According to the study of adsorption in the RPA (on RPBE's orbitals and structures), the (11-20) surface of Rh3Cu2Sb (P-3m1) has an energy of CO on one atom less that at its best other site, in the RPA of 0.04 eV. According to r²SCAN, TaNb$_{7}$Si$_{8}$O$_{32}$ (I$\bar{4}$2m) has a bulk modulus of 220 GPa. According to r²SCAN, La4N3F (R-3m) has a shear modulus of 57 GPa and a Young's modulus of 145 GPa. According to r²SCAN, MnPt$_{5}$ (Cmmm) has an energy of the cheapest swap of two unlike atoms of 0.74 eV. At the r²SCAN level, the (0 1 0) surface of Pd$_{4}$Si (Cmmm) shows a work function of 4.80 eV. According to r²SCAN+rVV10, the (11$\bar{2}$0) surface of Cd$_{3}$Te$_{2}$S (P3m1) has a surface energy of 0.35 J/m2. At the r²SCAN+rVV10 level, a neutral vacant Te site in AgZn$_{2}$InTe$_{4}$ (I$\bar{4}$2m) (Te-rich chemical potentials) shows a formation energy of 2.37 eV. At the band alignment in G0W0 (on r²SCAN's bands) level, the (110) surface of AgMg2InTe4 (I-42m) shows an ionisation energy by G0W0 at the most stable face of 6.59 eV and an electron affinity by G0W0 of 4.17 eV.